| compound | space group | system | theory | remark | isotropic ⁸⁹Y hyperfine coupling a [MHz] | axial ⁸⁹Y hyperfine coupling b (A∥ = a + 2b) [MHz] |
|---|---|---|---|---|---|---|
| cubic Y2O3 | Ia-3 | Ni on Y's site, charge 0, spin 1/2, on the Y site with 6 O at a mean 2.28 Å, about Ci symmetry, nucleus: Y with 6 O at 2.20 to 2.35 Å, 4.0 Å from the atom with the most spin, mean of 2 alike | HSE06 | hardly checked against measurements for such a metal; the isotropic part lacks core polarization | -0.95 | -0.26 |